Crystal  Case  Method  Remark  Result
otherwise H-terminated Si(001)-(2×1)  reaction NH3(g) → NH2* + H* (dissociative adsorption) at the two atoms of one dimer (bare Si and bare Si), surface cell area 2.36 nm²  HSE06-D3(BJ)//r2SCAN+rVV10 with a ωB97M-V cluster correction  r2SCAN+rVV10 missed its lab check on barriers  activation barrier relative to the adsorbed state 1.03 eV; saddle-point energy relative to the separated reactants -0.43 eV; activation energy of the reverse reaction 2.07 eV
hydroxylated α-Al₂O₃(0001) surface (15.3 bridging OH nm⁻²)  reaction O-H* + Hf(OtBu)4 → O-Hf(OtBu)3* + tBuOH (first ligand exchange), surface cell area 1.37 nm²  rev-vdW-DF2//r2SCAN+rVV10  r2SCAN+rVV10 missed its lab check on barriers; crowded by its periodic images  activation barrier relative to the adsorbed state 0.34 eV; saddle-point energy relative to the separated reactants -1.11 eV; reverse reaction barrier relative to the adsorbed product state 0.53 eV
N-adatom 2×2 surface of AlN(0001), covered with H  reaction SiH4(g) + H* → SiH3* + H2(g) (exchange with a surface group; the molecule's H atom bonds to the surface group's H atom, and the rest of the molecule stays on the surface) at a surface N adatom, surface cell area 1.00 nm²  RPBE//r2SCAN+rVV10  not checked against measurements  activation barrier relative to the adsorbed state 2.77 eV; saddle-point energy relative to the separated reactants 2.88 eV; energetic span δE, max(Ej − Ei) with state j after state i, desorption included 2.88 eV
amorphous SiO₂ with 4.1 OH/nm²  reaction O-SiMe(OMe)2* + H2O → O-SiMe(OH)(OMe)* + MeOH (co-reactant's ligand exchange; following O-H* + SiMe(OMe)3 → O-SiMe(OMe)2* + MeOH; the grafted Si is bonded to one O of the surface), surface cell area 1.45 nm²  HSE06-D3(BJ)//r2SCAN+rVV10  r2SCAN+rVV10 missed its lab check on barriers; one patch of a glass that a learned potential made  activation barrier relative to the adsorbed state 1.16 eV; saddle-point energy relative to the separated reactants 0.66 eV; reverse reaction barrier relative to the adsorbed product state 0.90 eV
bare TiN(100)  reaction MoF6 → MoF6* (between the inhibitors) at a full inhibitor layer of ethanol (bound by EtOH → C2H5O* + ½ H2; 6.7 per nm²), 1.78 nm² cell  rev-vdW-DF2//r2SCAN+rVV10  not checked against measurements; its electronic state is in doubt; the adsorbed precursor is ionized, so this holds only at about one per cell; the top may be a constrained point on the way into the layer  activation energy from the adsorbed state 1.24 eV
bare GaN(0001)-2×2 surface with Ga adatoms  reaction SiH4(g) → SiH3* + H* (dissociative adsorption; SiH3 goes to the Ga adatom and H to the Ga rest atom) at an adatom and the nearest rest atom (bare Ga and bare Ga), surface cell area 1.05 nm²  rev-vdW-DF2//r2SCAN+rVV10  r2SCAN+rVV10 missed its lab check on barriers; other bonds change too  activation barrier relative to the adsorbed state 0.32 eV; saddle-point energy relative to the separated reactants -0.11 eV; ΔE‡_overall, largest rise from any state to a subsequent one 0.32 eV
H-covered Ge(001)-2×1  reaction H* + H* → H2(g) (recombinative desorption) at neighbouring atoms of two dimers in one row (Ge-H and Ge-H), 2.56 nm² cell  RPBE//r2SCAN+rVV10  r2SCAN+rVV10 missed its lab check on barriers  E_act 1.40 eV; reverse reaction barrier relative to the adsorbed product state 0.10 eV
otherwise H-covered Si(001)-2×1, with its top two layers of Ge  reaction Cl* + H* → HCl(g) (recombinative desorption; both atoms leave one Ge atom) with both atoms from the first of two neighbouring top atoms that aren't dimerised (GeH-Cl and GeH-H), surface cell area 2.36 nm²  rev-vdW-DF2//r2SCAN+rVV10  r2SCAN+rVV10 missed its lab check on barriers  E_act 1.59 eV; reverse reaction barrier relative to the adsorbed product state 0.67 eV
amorphous Si₃N₄, surface groups: 4.3 NH₂/nm² + 4.3 NH/nm²  reaction N-H* + Ru(EtCp)(dmpd) → N-Ru(EtCp)* + Hdmpd (Ru(EtCp)(dmpd) = (2,4-dimethylpentadienyl)(ethylcyclopentadienyl)ruthenium), 1.16 nm² surface unit cell  optB88-vdW//r2SCAN+rVV10  r2SCAN+rVV10 missed its lab check on barriers; crowded by its periodic images; its edge-sharing tetrahedra may be unusually reactive; one patch of a glass that a learned potential made; the saddle may be that of another motion; the slab has a lower form  activation energy from the adsorbed state 1.18 eV; ETS − E(separated reactants) 0.06 eV
otherwise H-covered 4H-SiC(0001̄)  reaction BH2* → BH* + H* (decomposition of an adsorbed fragment; the group's H moves to a surface C atom that is two bonds from its site) at two neighbouring top atoms (C-BH2 and bare C), surface cell area 0.98 nm²  ωB97M-V//r2SCAN+rVV10 with a CCSD(T) cluster correction  r2SCAN+rVV10 missed its lab check on barriers  E_act 1.26 eV; activation energy of the reverse reaction 1.33 eV
amorphous TiO₂ with 4.1 OH/nm²  reaction Mo(NtBu)2(NMe2)2 → Mo(NtBu)2(NMe2)* + NMe2* (Mo(NtBu)2(NMe2)2 = bis(tert-butylimido)bis(dimethylamido)molybdenum), 1.46 nm² surface unit cell  optB88-vdW//r2SCAN+rVV10  r2SCAN+rVV10 missed its lab check on barriers; a higher saddle may lie on the way; a lower path may exist; one patch of a glass that a learned potential made; the saddle covers only part of the step; the saddle may be that of another motion  activation energy from the adsorbed state 0.30 eV; ETS − E(separated reactants) -1.53 eV
clean Si(001)-2×1  reaction BH3(g) → BH2* + H* (dissociative adsorption; BH2 goes to the Sn atom and H to the Si atom) at the two atoms of one dimer (bare Si and bare Sn), 2.36 nm² cell  r2SCAN+rVV10  this method missed its lab check on barriers  activation barrier relative to the adsorbed state 0.23 eV; saddle-point energy relative to the separated reactants -1.42 eV; activation energy of the reverse reaction 0.25 eV
amorphous HfO₂ with 6.7 OH/nm²  reaction C5H13O3Si* + H* → C5H14O3Si at a full inhibitor layer of trimethoxy(propyl)silane (bound by Si(nPr)(OMe)3 + H* → SiC5H13O2* + CH4O; 2.5 per nm²), 1.19 nm² surface unit cell  rev-vdW-DF2//r2SCAN+rVV10  r2SCAN+rVV10 missed its lab check on layers' densities and losses; a higher saddle may lie on the way; one patch of a glass that a learned potential made  ΔE‡ 1.03 eV
H-covered silicon (001) surface with 2×1 periodicity, apart from the reaction site, containing one subsurface Ga atom just under the reaction site  reaction Si2H6(g) → SiH3* + SiH3* (dissociative adsorption) at the two atoms of one dimer (bare Si and bare Si), surface cell area 2.36 nm²  RPBE//r2SCAN+rVV10  r2SCAN+rVV10 missed its lab check on barriers  activation barrier relative to the adsorbed state 0.39 eV; saddle-point energy relative to the separated reactants 0.71 eV; activation energy of the reverse reaction 2.02 eV; ΔE‡_overall, largest rise from any state to a subsequent one 0.71 eV
otherwise clean GaN(10-10)  reaction NH3(g) + CH3* → NH2* + CH4(g) (exchange with a surface group; the molecule's H atom bonds to the surface group's C atom, and the rest of the molecule stays on the surface) at a surface Al atom next to N, a neighbouring N bears H, 1.32 nm² cell  RPBE//r2SCAN+rVV10  not checked against measurements  activation barrier relative to the adsorbed state 1.32 eV; saddle-point energy relative to the separated reactants 0.29 eV; reverse reaction barrier relative to the adsorbed product state 1.00 eV
clean (110) surface of molybdenum  reaction Si(nBu)(OH)3 → Si(nBu)(OH)2* + OH* (Si(nBu)(OH)3 = butyltrihydroxysilane), 1.12 nm² surface unit cell  rev-vdW-DF2//r2SCAN+rVV10  r2SCAN+rVV10 missed its lab check on barriers  activation energy from the adsorbed state 0.16 eV; ETS − E(separated reactants) -1.58 eV
m-ZrO₂(1̄11) surface hydroxylated with 4.5 bridge-bonded OH per nm²  reaction O-Hf(NEtMe)3* + H2O → O-Hf(NEtMe)2(OH)* + HNEtMe (co-reactant's ligand exchange; following O-H* + Hf(NEtMe)4 → O-Hf(NEtMe)3* + HNEtMe; the grafted Hf is bonded to two O of the surface), surface cell area 1.33 nm²  ωB97M-V//r2SCAN+rVV10  r2SCAN+rVV10 missed its lab check on barriers; a higher saddle may lie on the way; the barrier may be largely the molecule's release from another site  activation barrier relative to the adsorbed state 1.24 eV; saddle-point energy relative to the separated reactants -0.07 eV; reverse reaction barrier relative to the adsorbed product state 0.77 eV
bare aluminum (111) facet  etch step NF3(g) → F (on 1 Al) + NF2 (on 2 Al) (NF3 breaking its N-F bond), surface unit cell of 1.10 nm²  rev-vdW-DF2//r2SCAN+rVV10  not checked against measurements  activation barrier relative to the adsorbed state 0.03 eV; transition-state energy vs. reactants at infinite separation -0.08 eV; activation energy of the reverse reaction 3.86 eV; max_(i<j) (Ej − Ei) along the reaction path 0.03 eV
clean (0001) surface of cobalt  reaction Mo(NMe2)4 → Mo(NMe2)3* + NMe2* (Mo(NMe2)4 = tetrakis(dimethylamido)molybdenum), 0.84 nm² surface unit cell  optB88-vdW//r2SCAN+rVV10  r2SCAN+rVV10 missed its lab check on barriers; crowded by its periodic images  activation energy from the adsorbed state 0.44 eV; ETS − E(separated reactants) -2.27 eV
otherwise adsorbate-free Si₀.₂₅Ge₀.₇₅(001)-2×1  reaction Cl* + H* → HCl(g) (recombinative desorption) at neighbouring atoms of two dimers in one row (Si-Cl and Si-H), surface cell area 2.51 nm²  r2SCAN+rVV10  this method missed its lab check on barriers; one random arrangement of the alloy; the saddle may be that of another motion  E_act 2.39 eV; reverse reaction barrier relative to the adsorbed product state 0.03 eV; energetic span δE, max(Ej − Ei) with state j after state i, desorption included 2.70 eV
Pt(111) with 3.7 Cl per nm² on its terrace  etch step *PtCl3 + *Cl → PtCl4(g) (the Pt is an adatom, and takes Cl from the terrace), 1.07 nm² cell  rev-vdW-DF2//r2SCAN+rVV10  not checked against measurements; a higher saddle may lie on the way; its electronic state is in doubt  E_act 0.43 eV; activation energy of the reverse reaction, measured from the adsorbed products 0.37 eV
clean (110) surface of tungsten  reaction C4H10O3P* + H2O → BuPO3H2 + OH* at a full inhibitor layer of butylphosphonic acid (bound by BuPO3H2 → PC4H10O3* + ½ H2; 5.4 per nm²), 1.48 nm² surface unit cell  RPBE//r2SCAN+rVV10  r2SCAN+rVV10 missed its lab check on layers' densities and losses  activation energy from the adsorbed state 1.46 eV; ETS − E(separated reactants) 2.21 eV; reaction energy including product desorption, relative to the separated reactants, with the surface annealed -1.27 eV
otherwise clean Si₀.₇₅Ge₀.₂₅(001)-(2×1) coherently strained to Si (−1.0% strain)  reaction H* + H* → H2(g) (recombinative desorption) at neighbouring atoms of two dimers in one row (Ge-H and Ge-H), surface cell area 2.36 nm²  rev-vdW-DF2//r2SCAN+rVV10  r2SCAN+rVV10 missed its lab check on barriers; one random arrangement of the alloy  E_act 1.21 eV; reverse reaction barrier relative to the adsorbed product state 0.60 eV